{"compound": "ZrTi2C", "space_group": "Cmmm", "method": "DFT (r2SCAN)", "density of states within about 0.2 eV of the Fermi energy [states/eV per atom]": 0.779, "average electron speed at the Fermi level [10⁵ m/s]": 2.998}
{"compound": "NbNiAs", "space_group": "P-62m", "method": "PBEsol+DMFT", "largest long-lived d-shell local moment in the paramagnetic state [μ_B]": 0.161, "largest instantaneous d-shell magnetic moment [μ_B]": 1.739, "quasiparticle mass enhancement factor m*/m_b": 1.187}
{"compound": "ZnAlPSe", "space_group": "#160", "method": "optPBE-vdW", "elastic constant C13 [GPa]": 35.28, "elastic constant C33 [GPa]": 133.9, "elastic constant C44 [GPa]": 31.88, "Poisson's ratio (Voigt–Reuss–Hill average)": 0.270, "longitudinal wave velocity of the polycrystalline aggregate [km/s]": 5.565, "S-wave velocity of the polycrystalline material [km/s]": 3.123}
{"compound": "La4Ni8AgHgSb6", "space_group": "#121", "method": "WC", "calculated E_g [eV]": 0.00}